With optB88-vdW, we obtain for a Ru dopant on a vanadium site (Ru_V) in L10 IrV (1/16 substitution) (remark: doubtful: it includes the strain energy of another functional's geometry) a substitution energy of 0.49 eV.

With r²SCAN, we obtain for MoTaAs2(10-10) surface (space group P-3m1) (thickness t = 5.7 Å) a work function of 4.67 eV.